1. atomic H adsorbed on Ru(0001) precovered with 13.8 H per nm², 1.02 nm² cell: rev-vdW-DF2 minimum bond length from adsorbed-species hydrogen to surface ruthenium 1.88 Å